Simulation summary

DFT-PBEsol run on AlN (wurtzite), Zn content 4.17% and Si content 4.17% of cation sites, stress-free, one quasi-random Al44Zn2Si2N48 cell (remark: not checked against measurements) finished: lattice constant a = 3.110 Å, lattice constant c = 4.990 Å
DFT-HSE06 run on wz-Al0.75Sc0.25N with a cation-site La concentration of 8.33%, stress-free, one quasi-random Al32Sc12La4N48 cell (remark: not checked against measurements) finished: lattice constant a = 3.295 Å, lattice constant c = 5.089 Å